Calculated properties

r2SCAN meta-GGA gives a Ga atom (bonded to 4 O at 1.82 to 1.86 Å) in a-InGaZnO4 (low density, 5.53 g/cc) (defect-free, quenched sample 6) (remark: such values missed their lab check; a learned potential made the glass) a ⁷¹Ga NMR quadrupolar coupling parameter C_Q of 11.2 MHz and an asymmetry parameter of the nuclear quadrupole interaction of 0.73.
HSE06 on r2SCAN geometries gives a Ga atom (bonded to 5 O; 2.33 Å from the defect) at an O vacancy holding one H (charge +1; as H on metal; the missing O was bonded to 3 Ga; nearest metals Ga at 1.9 Å, Ga at 2.3 Å, Ga at 2.3 Å, Zn at 2.5 Å and Ga at 3.4 Å) in amorphous oxide with a metal composition of In:Ga:Zn = 1:2:1 (remark: such values missed their lab check; a learned potential made the glass) a ⁷¹Ga NMR quadrupolar coupling parameter C_Q of -16.4 MHz.
r2SCAN meta-GGA gives a Ga atom (bonded to 4 O; 3.29 Å from the defect) at interstitial H (charge +1; as a hydroxyl; nearest metals In at 2.7 Å, In at 2.7 Å, In at 2.9 Å, Ga at 2.9 Å and In at 3.0 Å) in amorphous ternary oxide containing indium and gallium in a mole ratio of 1 to 1 (remark: such values missed their lab check; a learned potential made the glass) a ⁷¹Ga NMR quadrupolar coupling parameter C_Q of -15.8 MHz and an asymmetry parameter of the nuclear quadrupole interaction of 0.36.
HSE06 on r2SCAN geometries gives a Ga atom (bonded to 4 O; 2.51 Å from the defect) at interstitial H (charge -1; as a hydroxyl; nearest metals Ga at 2.4 Å, Ga at 2.5 Å, Ga at 2.5 Å, Ga at 2.7 Å and In at 3.3 Å) in amorphous oxide with a metal composition of In:Ga:Zn = 1:3:2 (remark: such values missed their lab check; a learned potential made the glass; it may ionize in a larger cell; metals trap two of the electrons, and in HSE06 such forms are almost never as stable as charge +1) a ⁷¹Ga NMR quadrupolar coupling parameter C_Q of -34.1 MHz.
r2SCAN meta-GGA predicts that a Ga atom (bonded to 4 O; 3.57 Å from the defect) at interstitial H (charge +1; as a hydroxyl; nearest metals Zn at 2.4 Å, Ga at 2.5 Å, Zn at 2.6 Å, Zn at 2.8 Å and Zn at 2.9 Å) in amorphous oxide with a metal composition of In:Ga:Zn = 1:3:6 (remark: such values missed their lab check; a learned potential made the glass) has a ⁷¹Ga NMR quadrupolar coupling parameter C_Q of 19.5 MHz and an asymmetry parameter of the nuclear quadrupole interaction of 0.54.
r2SCAN meta-GGA predicts that a Ga atom (neighbours O at 1.85, 1.86, 1.87 and 1.90 Å; nearest metal Zn at 2.85 Å; 2.44 Å from the defect) at interstitial H (charge +1; as a hydroxyl; nearest metals Ga at 2.4 Å, Zn at 2.6 Å, Zn at 2.8 Å, Ga at 2.8 Å and In at 3.0 Å) in amorphous In-Ga-Zn oxide (In:Ga:Zn = 1:1:2) (remark: such values missed their lab check; a learned potential made the glass) has a ⁷¹Ga NMR quadrupolar coupling parameter C_Q of -18.3 MHz and an asymmetry parameter of the nuclear quadrupole interaction of 0.66.
r2SCAN meta-GGA gives a Ga atom (bonded to 5 O; 2.60 Å from the defect) at interstitial H (charge +1; as a hydroxyl; nearest metals Ga at 2.4 Å, Ga at 2.6 Å, Ga at 2.6 Å, Ga at 3.1 Å and Ga at 3.4 Å) in amorphous Ga2O3 (a-Ga2O3) (remark: such values missed their lab check; a learned potential made the glass; includes a lasting rearrangement of the glass) a ⁷¹Ga NMR quadrupolar coupling parameter C_Q of -21.1 MHz and an asymmetry parameter of the nuclear quadrupole interaction of 0.44.
HSE06 on r2SCAN geometries predicts that a Ga atom (bonded to 5 O; to 4 O without the defect; 2.38 Å from the defect) at interstitial H (charge +1; as a hydroxyl; nearest metals Ga at 2.4 Å, In at 2.7 Å, In at 2.8 Å, Ga at 2.9 Å and Zn at 3.0 Å) in amorphous oxide with a metal composition of In:Ga:Zn = 2:1:1 (remark: such values missed their lab check; a learned potential made the glass) has a ⁷¹Ga NMR quadrupolar coupling parameter C_Q of -16.0 MHz.
r2SCAN meta-GGA predicts that a Ga atom (with a share of the trapped electrons; neighbours O at 1.82, 1.92 and 1.96 Å; nearest metal Zn at 2.43 Å; 1.38 Å from the defect) at an O vacancy (charge 0; the missing O was bonded to 2 Ga and 1 Zn; nearest metals Ga at 1.4 Å, Zn at 1.8 Å, Ga at 2.1 Å, Ga at 3.3 Å and Zn at 3.3 Å) in amorphous ternary oxide containing gallium and zinc in a mole ratio of 1 to 1 (remark: such values missed their lab check; a learned potential made the glass) has a ⁷¹Ga NMR quadrupolar coupling parameter C_Q of -22.8 MHz and an asymmetry parameter of the nuclear quadrupole interaction of 0.51.
r2SCAN meta-GGA predicts that a Ga atom (bonded to 4 O; 2.76 Å from the defect) at an O vacancy (charge +2; the missing O was bonded to 2 In, 1 Ga and 1 Zn; nearest metals In at 2.4 Å, In at 2.5 Å, Zn at 2.6 Å, Ga at 2.8 Å and Zn at 2.9 Å) in amorphous oxide with a metal composition of In:Ga:Zn = 2:1:3 (remark: such values missed their lab check; a learned potential made the glass) has a ⁷¹Ga NMR quadrupolar coupling parameter C_Q of 29.8 MHz and an asymmetry parameter of the nuclear quadrupole interaction of 0.42.
r2SCAN meta-GGA predicts that a Ga atom (bonded to 4 O; to 5 O without the defect; 2.07 Å from the defect) at an O vacancy (charge +2; the missing O was bonded to 3 In and 1 Ga; nearest metals Ga at 2.1 Å, In at 2.4 Å, In at 2.6 Å, Ga at 3.2 Å and In at 3.3 Å) in amorphous ternary oxide containing indium and gallium in a mole ratio of 2 to 1 (remark: such values missed their lab check; a learned potential made the glass) has a ⁷¹Ga NMR quadrupolar coupling parameter C_Q of -12.5 MHz and an asymmetry parameter of the nuclear quadrupole interaction of 0.34.
LAK on r2SCAN geometries predicts that a Ga atom (bonded to 5 O at 1.90 to 2.02 Å) in amorphous oxide with a metal composition of In:Ga:Zn = 2:2:1 (defect-free, quenched sample 3) (remark: such values missed their lab check; a learned potential made the glass) has a ⁷¹Ga NMR quadrupolar coupling parameter C_Q of 9.9 MHz.
LAK on r2SCAN geometries predicts that a Ga atom (bonded to 4 O; 3.01 Å from the defect) at an O vacancy holding two H (charge +2; as one H on metal and a hydroxyl; the missing O was bonded to 2 In, 1 Ga and 1 Zn; nearest metals Ga at 1.8 Å, In at 2.2 Å, Zn at 2.5 Å, In at 2.5 Å and In at 3.6 Å) in amorphous In-Ga-Zn oxide (In:Ga:Zn = 2:3:1) (remark: such values missed their lab check; a learned potential made the glass; the sign means little, as η is near 1) has a ⁷¹Ga NMR quadrupolar coupling parameter C_Q of 10.9 MHz.
HSE06 on r2SCAN geometries predicts that a Ga atom (bonded to 4 O; to 5 O without the defect; 2.17 Å from the defect) at an O vacancy holding two H (charge +2; as one H on metal and a hydroxyl; the missing O was bonded to 4 Ga; nearest metals Ga at 1.8 Å, Ga at 2.0 Å, Ga at 2.2 Å, Ga at 2.2 Å and Ga at 3.3 Å) in amorphous ternary oxide containing indium and gallium in a mole ratio of 1 to 2 (remark: such values missed their lab check; a learned potential made the glass) has a ⁷¹Ga NMR quadrupolar coupling parameter C_Q of 16.1 MHz.
LAK on r2SCAN geometries gives a Ga atom (bonded to 5 O; 3.19 Å from the defect) at interstitial H (charge -1; as H on metal; nearest metals In at 1.7 Å, Ga at 1.9 Å, Zn at 2.9 Å, Ga at 3.0 Å and Ga at 3.2 Å) in amorphous oxide with a metal composition of In:Ga:Zn = 3:1:2 (remark: such values missed their lab check; a learned potential made the glass; usually not the lowest form at this charge) a ⁷¹Ga NMR quadrupolar coupling parameter C_Q of -17.7 MHz.
r2SCAN with semicore states gives a Ga atom (bonded to 4 O at 1.82 to 1.87 Å) in amorphous oxide with a metal composition of In:Ga:Zn = 4:2:3 (defect-free, quenched sample 5) (remark: such values missed their lab check; a learned potential made the glass) a ⁷¹Ga NMR quadrupolar coupling parameter C_Q of 14.3 MHz.
HSE06 on r2SCAN geometries predicts that a Ga atom (bonded to 4 O; 3.34 Å from the defect) at interstitial H (charge -1; as H on metal; nearest metals In at 1.8 Å, In at 2.0 Å, Ga at 3.3 Å, Ga at 3.4 Å and Ga at 3.5 Å) in amorphous ternary oxide containing indium and gallium in a mole ratio of 3 to 1 (remark: such values missed their lab check; a learned potential made the glass; usually not the lowest form at this charge; includes a lasting rearrangement of the glass) has a ⁷¹Ga NMR quadrupolar coupling parameter C_Q of 14.1 MHz.
r2SCAN meta-GGA gives a Ga atom (bonded to 4 O; 3.51 Å from the defect) at an O vacancy (charge 0; the missing O was bonded to 3 In and 1 Ga; nearest metals Ga at 1.6 Å, In at 1.9 Å, In at 2.4 Å, In at 2.4 Å and Ga at 3.5 Å) in amorphous oxide with a metal composition of In:Ga:Zn = 2:1:2 (remark: such values missed their lab check; a learned potential made the glass; the sign means little, as η is near 1) a ⁷¹Ga NMR quadrupolar coupling parameter C_Q of 22.8 MHz and an asymmetry parameter of the nuclear quadrupole interaction of 0.90.